DFT results

Task: estimate the LAK ΔSCF on r²SCAN geometries result for an O atom (neighbours Zn at 2.01 Å (which has 4 O), Zn at 2.06 Å (4 O), In at 2.21 Å (5 O), In at 2.22 Å (5 O)) in a-InGaZnO4 obtained at a quenching rate of 270 K ps⁻¹ (defect-free, melt-quenched sample 8) (remark: not checked against measurements; a learned potential made the glass).
Answer: ΔE_B(O 1s) with respect to the pristine-film O average 0.31 eV

Task: estimate the r2SCAN result for a substitutional nitrogen impurity at the oxygen site (NO) in alpha-quartz SiO2 (C1-symmetric defect with net charge -1).
Answer: interatomic distance d_N–Si from the defect N, averaged over 2 adjacent Si atoms 1.615 angstrom and net spin magnetic moment 0 Bohr magnetons